Simulation summary

[PBEsol] Sc₂CuRu (space group P4/mmm, no. 123): volume = 16 Å³ per atom